First-principles data

Al(111) with a terrace F density of 0.9 per nm², etch step *Al + *F → AlF(g) (the Al is an adatom, and takes F from the terrace), 1.10 nm² cell; rev-vdW-DF2//r2SCAN+rVV10 (remark: not checked against measurements; a higher saddle may lie on the way); activation energy Ea 0.01 eV; ETS − E_products(ads) 0.19 eV; max_(i<j) (Ej − Ei) along the reaction path, including desorption 0.95 eV
fcc Al(100) under a thin melt-quenched SiO2 layer, layer of 40 atoms per nm², mean of 2 samples, 128 Å² surface cell; LAK + Boltzmann transport (remark: the same calculation in r2SCAN missed its lab check; a learned potential made the layer); 1 - p (0 for a specular surface) 0.763; dρ/d(1/t) per surface in the thick-film limit 8.84 μΩ cm nm
gas-phase reaction LaCp2(NH2) → LaCp2 + NH2; a collision-limit estimate on ωB97M(2)//PBE0-D3(BJ) (remark: not checked against measurements); log10 of the upper-bound first-order rate constant (s⁻¹) in the high-pressure limit at 200 °C -27.1; log10 of the upper-bound first-order rate constant (s⁻¹) in the high-pressure limit at 300 °C -19.5; log10 of the upper-bound first-order rate constant (s⁻¹) in the high-pressure limit at 400 °C -14.1
PH₃ adsorbed on α-cristobalite SiO₂(101) with 4.9 F per nm², coverage 0.61 per nm², intact; r2SCAN+rVV10; minimum nonbonded P(ads)···Si(surf) distance 3.86 Å; largest change in phosphorus-hydrogen bond length on adsorption -0.002 Å
SiH₃N(C(CH₃)(NCH₃))(CH₃)* → SiH₂N(C(CH₃)(NCH₃))(CH₃)* + H* on the Si-terminated NiSi₂(111) surface; RPBE//rev-vdW-DF2 (remark: it probably has a faster way to split; the reactant is unbound in this method, so this means little); activation barrier relative to the adsorbed reactant 0.18 eV
clean Co(0001) surface, full inhibitor layer of acetylacetone (enol) (bound by Hacac → C5H7O2* + ½ H2), 1.47 nm² cell, 2.7 molecules per nm²; optB88-vdW//r2SCAN+rVV10 (remark: r2SCAN+rVV10 missed its lab check on layers' densities and losses); average ΔE of reaction per molecule -1.05 eV; reaction energy for re-adsorption of the most weakly bound molecule -0.79 eV
clean (0001)-oriented α-Al₂O₃ surface, surface O atom (bonded to 5 Al; 2.1 Å below the adsorbate-free surface's top heavy atom) beside the adsorbed product of the step Hf(NEtMe)4 → Hf(NEtMe)3* + NEtMe*, coverage 0.73 per nm²; r2SCAN on r2SCAN+rVV10 geometries (remark: the product may have lower forms); ground-state Bader charge of O -1.70 e; QTAIM charge of O in the presence of the core hole, including the hole's charge -0.99 e
clean Cu(111) surface, full inhibitor layer of trimethylamine (bound by NMe3 → C3H8N* + ½ H2), 1.48 nm² cell, 2.7 molecules per nm²; rev-vdW-DF2//r2SCAN+rVV10 (remark: r2SCAN+rVV10 missed its lab check on layers' densities and losses; the full layer is unfavourable at 200 °C and 100 Pa; this layer may not form); average ΔE of reaction per molecule 0.33 eV; reaction energy for re-adsorption of the most weakly bound molecule 0.52 eV
Pca2_1 ZrO₂:Sn with 6.25% Sn on the cation sublattice and 3.12% uncompensated O vacancies on the O sublattice, stress-free, one quasi-random Zr30Sn2O62 cell; DFT (PBEsol) (remark: not checked against measurements); mean strain-clamped static permittivity, electronic plus ionic 27.4; mean optical dielectric constant 5.72; static dielectric constant along the long a axis at fixed strain 23.7; static dielectric constant along b at fixed strain 29.2; εcc(0) at fixed strain, c being the polar axis 29.3
rock-salt magnesia, vacant Mg site, charge +2, spin 2, about D4h symmetry, nucleus: Mg with 6 O at 2.06 to 2.13 Å, 2.13 Å from the atom with the most spin, mean of 4 alike; r2SCAN on HSE06 geometries (remark: HSE06, which gave the structure, may spread the hole too far; the isotropic part lacks core polarization); A_iso(²⁵Mg) 0.94 MHz; dipolar hyperfine constant b(²⁵Mg) with A∥ = a + 2b 0.04 MHz
a-In–Ga–Zn–O with cation ratio In:Ga:Zn = 3:1:1, Ga atom (bonded to 4 O; 2.91 Å from the defect) at interstitial H (charge -1; as a hydroxyl; nearest metals Ga at 2.3 Å, In at 2.5 Å, In at 2.5 Å, In at 2.8 Å and Ga at 2.9 Å); DFT (r2SCAN) (remark: not checked against measurements; a learned potential made the glass; it may ionize in a larger cell; metals trap two of the electrons, and in HSE06 such forms are almost never as stable as charge +1; includes a lasting rearrangement of the glass; without the cell's charged background, about 0.2 eV higher per unit of positive charge; with the core hole its sign may differ); ΔEB(Ga 1s, initial state) with respect to the pristine-film Ga average -0.04 eV; initial-state Ga 1s core-level binding energy shift relative to the same atom in the defect-free structure 0.19 eV
amorphous InGaZnO₄ cooled from the melt at 270 K/ps, O atom (bonded to 2 Ga and 1 Zn; 3.56 Å from the defect) at an O vacancy (charge +2; the missing O was bonded to 1 Ga and 2 Zn; nearest metals Ga at 2.0 Å, Ga at 3.0 Å, Zn at 3.0 Å, Zn at 3.0 Å and Ga at 3.1 Å); DFT (r2SCAN) (remark: such values missed their lab check; a learned potential made the glass; includes a lasting rearrangement of the glass); NQCC C_Q for ¹⁷O 3.68 MHz; quadrupolar asymmetry parameter ηQ 0.76
CoSi (cobalt monosilicide) [P2₁3, no. 198], free-standing 0.66 nm thick (100) film, 12 atomic layers, both faces Co/Si-terminated and cut 0.87 Å above the next Co/Si layer, with 5.2 O atoms/nm² adsorbed in an ordered layer on the top face, 300 K, current along the more conductive in-plane <100> axis; DFT (r2SCAN) (remark: not checked against measurements; magnetic here, unlike the bulk, perhaps spuriously; for the clean film: functionals differ widely on its moments); ballistic conductance relative to the clean film along the same crystal direction 0.799
NF₃/anatase TiO₂(101) adsorption system with a bare substrate, coverage 0.86 per nm², reacted: split into NO (with O from the surface, unbound) and 3 × F (on Ti), 3 F-N bonds opened; ωB97M-V//r2SCAN+rVV10 (remark: not checked against measurements; other products may be lower); energy of reactive adsorption from the gas phase, negative for exothermic adsorption -4.71 eV
solution-phase reaction H₂O + Y(OH)₂(OSi(OH)₃)(H₂O) → Si(OH)₄ + Y(OH)₃(H₂O) (H2O solvent), undissociated molecules at 1 mol/L in pure water, no explicit solvent; ωB97M-V/C-PCM//B3LYP-D4 (remark: checked against only a few measurements); free-energy change ΔG from reactants to products at 25 °C 20.3 kJ mol⁻¹
R-type WSe₂ homobilayer with AbA BcB stacking, under a vertical pressure of 0.5 GPa, sites lettered from the bottom, anions in capitals; DFT-LDA (remark: not checked against measurements); vertical distance between the nearest atomic planes of adjacent layers 3.015 Å; potential step (top vacuum minus bottom vacuum) -75.3 mV; interlayer shear mode (SM) frequency for rigid layers 18.0 cm-1; ω_LBM (rigid layers) 28.5 cm-1; energy spacing between the highest and second-highest valence bands at K 89 meV; ⟨φ⟩_top − ⟨φ⟩_bottom (layer averages of the electrostatic potential at the atoms) -71.9 mV
polar orthorhombic (Pca21) ZrO2 with La on 6.25% of the cation sites and compensating vacancies on 1.56% of the O sites, (111) film at +1% biaxial strain, one quasi-random Zr30La2O63 cell; DFT (PBEsol) (remark: not checked against measurements); mean strain-clamped static permittivity, electronic plus ionic 29.2; out-of-plane static dielectric constant at fixed strain 28.7; mean optical dielectric constant 5.46; static dielectric constant along the long a axis at fixed strain 24.3; static dielectric constant along b at fixed strain 30.9; εcc(0) at fixed strain, c being the polar axis 32.5
wurtzite ZnO [P63mc], Co on Zn's site, in its lowest form at each charge; hybrid DFT (HSE06) (remark: not checked against measurements); relaxation volume in charge state 0 0.2 Å^3; dE_f/dε for biaxial strain in the (001) plane, tension positive, q = 0 -3 meV/%; dE_f/dε (uniaxial stress ∥ [100], tensile ε > 0, q = 0) -1 meV/%
polar Pca2₁ HfO₂ containing Sc on 6.25% of cation sites together with compensating O-site vacancies on 1.56% of O sites, (111) film at -3% biaxial strain, one quasi-random Hf30Sc2O63 cell; r2SCAN+rVV10; average Z*_Born(Sc) 3.91 e; average Z*_Born(Hf) 5.18 e; average Z*_Born(O) -2.59 e
amorphous HfO2 with 6.7 OH per nm², reaction C3H9OSi* + H2O → C3H10OSi + OH* at a full inhibitor layer of chlorotrimethylsilane (bound by SiMe3Cl + H* → SiC3H9* + HCl; 2.5 per nm²), 1.19 nm² cell; r2SCAN+rVV10 (remark: one patch of a glass that a learned potential made); Bader net atomic charge of the reacting Hf at the saddle point 2.76 e; Bader net atomic charge of the reacting H at the saddle point 0.64 e
solution-phase reaction HF + SiH(OSiH₃)₃ → SiHF(OSiH₃)₂ + SiH₃(OH) (solvent: water), undissociated molecules at 1 mol/L in pure water, no explicit solvent; PBE0-D3(BJ)/SMD//B3LYP-D4 (remark: checked against only a few measurements; the continuum hydrates HF too weakly); free-energy change ΔG from reactants to products at 25 °C -24.4 kJ mol⁻¹
indium-doped wurtzite AlN (16.7% of cation sites), stress-free, one quasi-random Al40In8N48 cell; DFT (r2SCAN) (remark: not checked against measurements); unit-cell edge length a 3.177 Å; unit-cell edge c 5.109 Å
a-In–Ga–Zn–O with cation ratio In:Ga:Zn = 1:2:1, O atom (neighbours Ga at 1.86 Å (which has 4 O), Ga at 1.94 Å (5 O), Zn at 1.96 Å (4 O); 3.16 Å from the defect) at an O vacancy (charge +1; the missing O was bonded to 3 Ga; nearest metals Ga at 1.7 Å, Ga at 1.9 Å, Ga at 2.6 Å, Ga at 3.4 Å and Zn at 3.4 Å); LAK on r2SCAN geometries (remark: a learned potential made the glass; this form is never the stable one in HSE06); s-projected atomic spin population (PAW sphere) 0.004 electrons; p-orbital spin population in the atom's PAW sphere 0.061 electrons
gas-phase reaction [BMe2(OAc)]2 → 2 BMe2(OAc); r2SCAN-D4//PBE0-D3(BJ) (remark: not checked against measurements); Δ_dissH(298 K) 59.9 kJ mol⁻¹